Calculated properties

orthorhombic PbZrS₃ (space group Pnma), -3.6% biaxial (010) strain at constant perpendicular cell length / DFT-PBE / average distance from each atom to its closest neighbor 2.582 Å / shortest S nearest-neighbour distance 2.493 Å / maximum distance from S to its first-shell neighbors 2.931 Å
CdZn3O4 (space group R3m), on the lattice of MgZn3O4 / DFT-r2SCAN / average distance from each atom to its closest neighbor 1.935 Å / Cd-site bond length averaged over the 4 nearest neighbours 2.108 Å
monoclinic ordered PtGe₀.₄Si₀.₆ (space group C2/m), constrained to the Co₅Ge₂Si₃ lattice / DFT-PBEsol / average distance from each atom to its closest neighbor 2.383 Å / avg. 1NN shell distance (Pt site) 2.561 Å
rhombohedral CdHgSeTe (space group R3m), constrained to the MgHgSeTe lattice / DFT-PBEsol / average distance from each atom to its closest neighbor 2.671 Å / Cd-site bond length averaged over the 4 nearest neighbours 2.691 Å
cubic ordered SnSe₀.₇₅S₀.₂₅ (space group Pm-3m), constrained to the Pb₄Se₃S lattice / DFT-PBE / average distance from each atom to its closest neighbor 3.086 Å / Sn-site bond length averaged over the 6 nearest neighbours 3.086 Å
TaTeSe, sheet / DFT (LDA) / average distance from each atom to its closest neighbor 2.627 Å / thickness d from the bottommost to the topmost atom 3.456 Å / cell parameter a 3.501 Å / Ta-site bond length averaged over the 6 nearest neighbours 2.662 Å
rhombohedral ordered Sn₀.₄₃₇₅Si₀.₅₆₂₅ (space group R3m), -4.5% biaxial (0001) strain at constant perpendicular cell length / DFT-PBEsol / average distance from each atom to its closest neighbor 2.424 Å / shortest Sn nearest-neighbour distance 2.491 Å / maximum distance from Sn to its first-shell neighbors 2.748 Å
InS, sheet / DFT-PBEsol / average distance from each atom to its closest neighbor 2.522 Å / thickness d from the bottommost to the topmost atom 3.112 Å / cell parameter a 3.881 Å / cell length b 10.94 Å / S-site bond length averaged over the 3 nearest neighbours 2.538 Å
ordered W₀.₅Mo₀.₅S₂, sheet, ε = +3.2% along the shortest lattice translation, zero transverse strain / DFT-PBEsol / average distance from each atom to its closest neighbor 2.391 Å / thickness d from the bottommost to the topmost atom 3.089 Å / shortest Mo nearest-neighbour distance 2.395 Å / maximum distance from Mo to its first-shell neighbors 2.412 Å
Cu7Ni (space group Fm-3m), -2.4% biaxial strain in the (001) plane, other dimensions held / DFT-PBEsol / average distance from each atom to its closest neighbor 2.451 Å / shortest Ni nearest-neighbour distance 2.451 Å / maximum distance from Ni to its first-shell neighbors 2.481 Å
trigonal SrCd₂As₂ (space group P-3m1), constrained to the SrCu₂As₂ lattice / DFT-r2SCAN / average distance from each atom to its closest neighbor 2.618 Å / Cd-site bond length averaged over the 4 nearest neighbours 2.597 Å
rhombohedral MgScGaO₄ (space group R3m), ε = +1% along [0001], all other strain components zero / DFT-PBEsol / average distance from each atom to its closest neighbor 1.978 Å / shortest O nearest-neighbour distance 1.906 Å / maximum distance from O to its first-shell neighbors 2.159 Å